Q: What does DFT-r2SCAN give for NbTi2O5 (No. 12)?
A: The density is 4.92 g/cm³, the energy above competing phases is 77 meV/atom, the cohesive energy is 6.75 eV/atom and the states at Fermi level is 0.11 per eV per atom.

Q: What does r²SCAN+rVV10 give for ZrTeSe (No. 156)?
A: The net magnetic moment is 0.00 μB per atom.